DFT results

| formula | space group | functional | remark | result |
|---|---|---|---|---|
| L12 ErPt3 | - | DFT (r2SCAN) | - | zz component of the Er electric-field-gradient tensor in its principal axis system 0.00 ×10²¹ V/m² |
| Ca2ZrPt4Ga3 | P-4m2 | DFT (r2SCAN) | - | absolute value of the nuclear quadrupole coupling constant of zirconium 18.3 MHz; highest nuclear quadrupole resonance frequency of zirconium 5.50 MHz |
| YWN3 | Pmc21 | DFT (r2SCAN) | - | electron DOS effective mass 1.5 m_0; conduction band effective density of states N_c at 300 K 4.4e+19 cm⁻³; energy of the next conduction band above the lowest one 0.38 eV; m_h* 1.2 m_0; hole density-of-states effective mass 1.3 m_0; effective density of states in the valence band at 300 K 3.7e+19 cm⁻³ |
| Ba3AgGa | C2/m | DFT (r2SCAN) | - | zz component of the Ag electric-field-gradient tensor in its principal axis system -3.66 ×10²¹ V/m²; asymmetry parameter η of the Ag EFG tensor 0.53; zz component of the Ga electric-field-gradient tensor in its principal axis system 5.87 ×10²¹ V/m²; asymmetry parameter η of the Ga EFG tensor 0.82; absolute value of the nuclear quadrupole coupling constant of gallium 24.3 MHz; highest nuclear quadrupole resonance frequency of gallium 13.4 MHz |
| LaYRu4P4 | P4/mmm | DFT (r2SCAN) | metallic, and in good metals electrons carry most of the heat | K/G 1.67; longitudinal sound velocity 5.80 km s⁻¹; shear sound velocity 3.34 km s⁻¹; average elastic wave velocity v_m 3.71 km s⁻¹; Debye characteristic temperature 433 K; amorphous limit of the lattice thermal conductivity 1.1 W/m-K |
| NbVIr6 | P-6m2 | DFT (r2SCAN) | - | absolute value of the nuclear quadrupole coupling constant of vanadium 2.00 MHz; highest nuclear quadrupole resonance frequency of vanadium 0.429 MHz |
| TlAgF5 | Immm | hybrid DFT (HSE06) | - | calculated energy gap 2.28 eV |
| Sc5MgRh4 | P4/mmm | DFT (r2SCAN) | - | Im ε_inter at ħω = 3 eV 7.2; Im ε_inter at ħω = 5 eV 11 |